DFT results

formula  symmetry  theory  work function [eV]
La₂SnO(001) surface  No. 129  r2SCAN  3.35
La₃Cu₄Si₄(112) surface  No. 71  r2SCAN  3.45